Compound  Case  Method  Remark  +1/0 trap level above the valence band edge of 4H-SiC [eV]
a Si vacancy with added 3 H near the interface of SiO2 on the polar faces of 4H-SiC  0.7 Å into the 4H-SiC from interface 1, the Si face, (0001), of 4H-SiC against SiO2  TASK  one site in one model; one charge is only metastable; the same calculation in HSE06 missed its lab check  -0.32